Calculated properties

Ca8Nb8O24N (Pm), nonmagnetic calculation by r²SCAN => density 4.94 g/cm³, cohesive energy 6.45 eV/atom, states at Fermi level 0.266 per eV per atom
Cd4BeTe5 (I-4) by r2SCANh => theoretical band gap 2.08 eV